Simulation summary

| Compound | Symmetry | System | Theory | Remark | Result |
|---|---|---|---|---|---|
| reaction of the F⁻ ion with Si(SiH3)3-H (a cluster model of Si) in water that breaks the Si-H bond | - | 1 further explicit water, etchant at 1 mol/L, associative path | ωB97M-V/SMD//B3LYP-D4 | this method missed its lab check; the change with temperature is unreliable; with so few waters the barrier may be far off | overall free-energy barrier ΔG‡ (80 °C, largest climb from the reactants or any earlier minimum) 78.1 kJ/mol; per-bond log10 TST rate (rate in s⁻¹) for 1 M etchant at T = 80 °C 1.3 |
| iPr-amd ligand loss from adsorbed Al(iPr-amd)(C2H5)2, giving Al(C2H5)2* + iPr-amd* on Al-terminated Ni2Al3(10-11) | - | iPr-amd: N,N'-diisopropylacetamidinate | harmonic transition-state theory on rev-vdW-DF2 | this method missed its lab check on barriers; no saddle was found on the path | log10 kf(200 °C) in s⁻¹ 7.3; log10 kf(300 °C) in s⁻¹ 8.7; log10 kf(400 °C) in s⁻¹ 9.7; log10 kb (s⁻¹ per site, unit coverages) at 300 °C 2.2; log10 of the reaction probability per incident gas molecule at 300 °C 0.0 |
| rutile (titanium dioxide) | - | Fe_Ti defect, net spin 4 μB at charge 0 and 5 μB at charge -1 | DD-r²SCAN | depends on the cell's size; the host also self-traps holes; such values missed their lab check | vertical valence-band-to-defect transition energy, initial charge 0 1.99 eV |
| single Al adatom at a close-packed step of W(110) | - | - | transition-state theory on RPBE with r²SCAN+rVV10's prefactor | the same calculation in r2SCAN+rVV10 missed its lab check on barriers | jump rate per path over the step edge to the lower terrace at 25 °C 0.045 s⁻¹; jump rate per path over the step edge to the lower terrace at 100 °C 32 s⁻¹; jump rate per path over the step edge to the lower terrace at 250 °C 56000 s⁻¹; jump rate per path over the step edge to the lower terrace at 400 °C 3.5e+06 s⁻¹ |
| wurtzite gallium nitride | - | (O_N + H_i) complex, net spin 1 μB at charge +1 and 0 μB at charge 0, in a metastable form at charge +1 | DD-r²SCAN + one-dimensional multiphonon theory with HSE06 coupling | one charge is never the lowest (negative U); the pair isn't bound at some charges; other routes probably dominate; such values missed their lab check badly, and real capture can be far faster | direct non-radiative multiphonon capture cross-section for electrons at 300 K, defect initially in charge state +1 2.1e-15 cm² |
| Co diffusion along the Σ13 (320)[001] symmetric tilt grain boundary in fcc Cu | - | - | PBEsol | the same calculation in r2SCAN missed its lab check; may depend on the cell's width | migration energy of the substitutional cobalt–copper vacancy complex along [2-30] 0.77 eV; migration activation energy Em of interstitial(cy) Co parallel to [2-30] 1.41 eV |
| 4H-SiC(0001), with one OH on each top Si atom | - | ordered monolayer of the silanetriol C11H27NO3Si (O-H* + R-Si(OH)3 → O-Si(OH)2R* + H2O, R = 11-aminoundecyl), 3.49 molecules per nm², 2 per cell | optB88-vdW on rev-vdW-DF2 geometries | this kind of calculation missed its lab check; on the hexagonally stacked one of this polytype's two terraces; such changes were mostly too negative; the silanes aren't cross-linked; the uncoated slab has two close forms, which differ in work function | ΔΦ (vacuum level shift, no band bending) 0.30 eV |
| baddeleyite (zirconium dioxide) | - | (Nb_Zr + Y_Zr) complex, in its lowest form at each charge | HSE06 | not checked against measurements | relaxation volume of the defect with charge -1, electron chemical potential at the VBM 4.0 Å³; trace of the relaxation volume tensor for q = -1, EF at the CBM 4.5 Å³ |
| diamond-cubic Ge | Fd-3m | S on Ge's site next to a vacancy of Ge, at the measured lattice, charge +1, spin 1/2, about Cs symmetry, nucleus: Ge with 4 Ge at 2.44 to 2.48 Å, 5.85 Å from the atom with the most spin, mean of 2 alike | r²SCAN on HSE06 geometries | probably depends on the cell's size; sensitive to the k-mesh; rough, as it's sensitive to the k-mesh; the isotropic part lacks core polarization | isotropic component of the germanium-73 hyperfine tensor -11.1 MHz; ⁷³Ge dipolar hyperfine constant T (A∥ = a_iso + 2T) -2.26 MHz |
| AlH3Cl on Al/Ru-terminated RuAl(110) | - | - | rev-vdW-DF2 | - | d_min(Al–Ru), adsorbate Al to surface Ru 2.50 Å; shortest Al(adsorbate)–Al(surface) bond length 2.67 Å; d_min(H–Ru), adsorbate H to surface Ru 1.68 Å; d_min(H–Al), adsorbate H to surface Al 1.80 Å; adsorbate Al–Cl bond length 2.10 Å; longest intra-adsorbate Al-H bond length 2.00 Å |
| a-InZnO (In:Zn = 2:1) | - | O atom (neighbours In at 2.08 Å (which has 6 O), In at 2.08 Å (6 O), In at 2.15 Å (6 O); 3.44 Å from the defect) at an O vacancy holding one H (charge +1; as H on metal; the missing O was bonded to 3 In; nearest metals In at 2.0 Å, In at 2.3 Å, In at 3.4 Å, In at 3.6 Å and In at 3.8 Å) | LAK on r²SCAN geometries | such values missed their lab check; a learned potential made the glass | ¹⁷O quadrupole coupling constant (C_Q) 4.03 MHz; quadrupolar asymmetry parameter ηQ 0.64 |
| gaseous SeH(SH) | - | name: hydrido(sulfanyl)selenium | binary-encounter-Bethe (BEB) theory on G0W0 levels//ωB97X-D3(BJ) | not checked against measurements | incident electron energy at maximum ionization cross section 58 eV |
| AlP (F-43m) with Se replacing 3.12% of the P atoms (7.6×10²⁰ cm⁻³) | - | periodic array of neutral dopants, at the undoped r2SCAN lattice, no spin-orbit coupling | LAK on r²SCAN geometries | not checked against measurements | EF − E_CBM of the pure host at equal electron concentration with a homogeneous compensating background charge 0.324 eV |
| molybdenum mononitride | Pnma | interstitial iron diffusion, axes b < c < a | RPBE on r²SCAN geometries | not checked against measurements; the perfect host can distort, which makes this less sure | diffusion barrier along [010] 3.56 eV; upper bound on the barrier to 3D long-range migration, Em 3.93 eV; highest saddle-point energy along the Fe diffusion path relative to bulk Fe 7.00 eV |
| Si(100)-(2×1), with one NH2 and one H on each dimer, and every NH2 on the same side of the row | - | recoil ejection of Si from the surface, kick along the outward normal to the Si atom, which has 4 Si-Si bonds to the surface and lies 3.49 Å below the highest atom, 1.18 nm² cell at 0 K, one trajectory after a recoil of 13.48 eV | r²SCAN molecular dynamics | - | kinetic energy of Si along the surface normal at t = 56.91 fs 2.90 eV; kinetic energy of Si along the surface normal at t = 67.41 fs 2.44 eV; kinetic energy of Si along the surface normal at t = 80.35 fs 1.99 eV; kinetic energy of Si along the surface normal at t = 95.35 fs 1.64 eV; kinetic energy of Si along the surface normal at t = 109.57 fs 1.45 eV |
| a-GaZnO (Ga:Zn = 1:2) | - | O atom (neighbours Ga at 1.83 Å (which has 4 O), Zn at 1.92 Å (3 O), Zn at 2.03 Å (4 O); 2.67 Å from the defect) at an O vacancy holding one H (charge -1; as H on metal; the missing O was bonded to 1 Ga and 3 Zn; nearest metals Zn at 1.3 Å, Ga at 1.7 Å, Zn at 2.0 Å, Zn at 2.1 Å and Zn at 3.2 Å) | LAK ΔSCF on r²SCAN geometries | not checked against measurements; a learned potential made the glass; it may ionize in a larger cell; metals trap two of the electrons, and in HSE06 such forms are almost never as stable as charge +1; without the cell's charged background, about 0.2 eV higher per unit of positive charge | XPS chemical shift ΔEb of the O 1s level relative to its mean in the defect-free film -0.94 eV |